Calculated properties

Compound, Space group, Case, Theory, Remark, Result
Bi4Sb2Se3Te6, P3m1, -, rVV10, -, computed gap between filled and empty levels 0.119 eV
yttrium tantalum nitride (Y4TaN5), I4, "(110) slab, d_slab = 15.8 Å", HSE, -, density of states within about 0.2 eV of the Fermi level 0.315 states/eV per atom
(100) Pb2SnSSe2 surface, Imm2, d_slab = 8.5 Å, vdW-DF, -, electron affinity 3.39 eV
TiAu2 intermetallic, I4/mmm, "Mg_Ti defect, 20% Mg doping", r²SCAN, -, lattice constant a 3.448 Å; lattice constant c 8.538 Å; mean distance from the doped site to its 10 nearest neighbours 2.864 Å; change in volume per atom 0.300 %
BaSr4Zn intermetallic, P4/mmm, "Ga_Zn defect, 1-in-4 replacement", r2SCAN+SOC, -, density of states within about 0.4 eV of the Fermi level 1.128 states/eV per atom
cesium palladium hydride (Cs2PdH4), P42/mnm, -, BLYP, -, computed band gap 3.21 eV
iridium palladium arsenide (IrPd3As8), R-3, -, r²SCAN, -, lattice constant a 8.472 Å; lattice constant c 10.49 Å
MnFe3Pt4Ni8, Pmm2, "Au substituting for Pt (site 2 of 4), 12.5% Au", r²SCAN, -, density of states within about 0.4 eV of the Fermi level 0.568 states/eV per atom; spin polarisation near the Fermi level -51.80 %; net spin moment of the cell 41.65 μB; largest spin moment on one atom 3.788 μB
lanthanum vanadium oxide (LaVO3), -, "(100)-oriented film, ~8 Å thick, outermost O replaced by Se", HSE, doubtful, computed band gap 1.92 eV
V2AlC MAX phase, P63/mmc, "Mo substituting for Al, 1 in 8", r²SCAN, -, density of states within about 0.4 eV of the Fermi level 0.551 states/eV per atom
Hf2Nb2Zn, I4/mmm, -, PET-OMAD-S (machine-learned potential), -, energy of formation -0.10 eV/atom
InB5P3As3, Cm, "Si substituting for As (next to 3 B and 1 In), 1 in 9", r²SCAN, -, density of states within about 0.4 eV of the Fermi level 0.038 states/eV per atom